Simulation summary

Q: What does r2SCAN+SOC give for the (110) face of YZr4Ru5 (P4/mmm) (film thickness 9.2 Å) (remark: doubtful: it includes the strain energy of another functional's geometry)?
A: The surface energy is 2.21 J/m².

Q: What does r²SCAN give for Co3Ni8 (C2/m)?
A: The volume is 10.6 Å³ per atom.